First-principles data

With DFT-r2SCAN, we obtain for the (101) surface of Ca5Mg4Y in P4/mmm (15.2 Å film) a calculated band gap of 0.00 eV.
With DFT-r2SCAN, we obtain for orthorhombic WRh$_5$(010) surface in Amm2 (4.1 Å film) a density of states within about 0.2 eV of the Fermi level of 1.295 states/eV per atom.
Calculations on cubic Sr$_2$OsH$_6$(110) surface in Fm$\bar{3}$m (10.7 Å film) with TASK yield an ionization potential of 3.51 eV.
Calculations on tetragonal YRhAl$_5$ in P4/mmm with DFT-HSE06 yield an elastic constant C33 of 208.7 GPa, an elastic constant C44 of 72.60 GPa and a Poisson's ratio (Hill average) of 0.217.
With MS1, we obtain for monoclinic La$_2$AuP$_2$O(110) surface in C2/m (11.9 Å film) (remark: doubtful: it includes the strain energy of another functional's geometry) a surface energy of 1.05 J/m2.
With r2SCAN+rVV10, we obtain for Sn on the Mn site (SnMn) in monoclinic CaMnF$_5$ in C2/c (1 in 4) (remark: not the ground state) a net spin moment of the cell of 13 μB and a largest spin moment on one atom of 3.831 μB.
With DFT-r2SCAN, we obtain for tetragonal CaCd$_2$SbBr$_3$ in P4/mmm (remark: doubtful: the cell and its end members may not have kept one structure) an energy of mixing from Ca3SbBr3 and Cd3SbBr3 in the Pm-3m structure of -14.62 meV/atom.
Calculations on K2SeSO8 in P1 with DFT-PBEsol yield a formation energy of -1.30 eV/atom.
Measurements on AlAs (F-43m) find an ionisation energy of 6 eV. With SCAN, we obtain for zincblende aluminum arsenide(110) surface in F$\bar{4}$3m (6.0 Å film) an ionization potential of 5.59 eV.
Calculations on cubic Sb$_5$Se$_8$(001) surface in F$\bar{4}$3m (5.8 Å film) with DFT-HSE06 yield a work function of 4.78 eV.
With DFT-HSE06, we obtain for the (010) surface of Pd2Ni3GeSi3 in Amm2 (10.7 Å film) a calculated band gap of 0.00 eV.
With r2SCAN+rVV10, we obtain for triclinic PtTeSeS$_3$ in P$\bar{1}$ (remark: doubtful: the gap is so narrow that the bands may be inverted) a hole mass (harmonic mean over directions) of 0.679 m_e.
Calculations on tetragonal MoSn$_5$ in I4/mcm with DFT-r2SCAN yield a volume of 23.7 Å³/atom.
Calculations on neutral H at an interstitial site (H$_{\mathrm{i}}$) in trigonal Mg$_2$Ga$_2$S$_5$ in P$\bar{3}$m1 (36-atom cell) with r2SCAN-L yield a calculated widest gap near the Fermi level of 1.850 eV and a calculated gap between filled and empty levels of 0.000 eV.
Calculations on orthorhombic Co$_3$Ni in Pmmn with DFT-HSE06 yield a density of states within about 0.2 eV of the Fermi level of 0.387 states/eV per atom, a spin polarisation near the Fermi level of -49.30 % and a largest spin moment on one atom of 2.075 μB.
Calculations on the (11-20) surface of NiCu5 in P-3m1 (3.8 Å film) with HSE12s yield a calculated band gap of 0.00 eV.
With DFT-r2SCAN, we obtain for tetragonal Y$_2$SiS in I4$_1$/amd a lattice constant a of 5.705 Å, a lattice constant c of 11.45 Å, a density of 4.243 g/cm³, a mean distance to the nearest neighbour of 2.853 Å and a shortest distance between two atoms of 2.853 Å.
With DFT-r2SCAN, we obtain for monoclinic ordered Ga$_{0.875}$Al$_{0.125}$P in Pm a lattice constant a of 6.339 Å, a lattice constant b of 7.695 Å and a lattice constant c of 6.658 Å.
Calculations on monoclinic CaMg$_2$Tl$_4$Al$_2$ in C2/m with MACE-MPA-0 (machine-learned potential) yield a shear modulus (Hill average) of 7.22 GPa, a Young's modulus (Hill average) of 20.14 GPa, a highest zone-centre vibration of the computed cell of 202.2 cm⁻¹, a Poisson's ratio (Hill average) of 0.394, a longitudinal speed of sound in a polycrystal of 2.451 km/s and a transverse speed of sound in a polycrystal of 1.024 km/s.
With HISS, we obtain for rhombohedral Ca$_3$PtZn$_8$ in R$\bar{3}$m a density of states within about 0.4 eV of the Fermi level of 0.340 states/eV per atom.
Calculations on Y4CuIn in P21/m with DFT-r2SCAN yield a volume of 27.0 Å³/atom.
Calculations on Zn substituting for Mg (site 1 of 2) in Mg3Pt12Au in P4/mmm (1 in 6) with DFT-HSE06 yield a density of states within about 0.4 eV of the Fermi level of 0.628 states/eV per atom.
Calculations on orthorhombic ordered Cd$_{0.75}$Hg$_{0.25}$Se(110) surface in Pmn2$_1$ (11.3 Å film) with HISS yield an electron affinity of 4.28 eV.
With DFT-r2SCAN, we obtain for W substituting for Mn in Heusler Co2MnGa in Fm-3m (1 in 8) a substitution energy of 0.00 eV.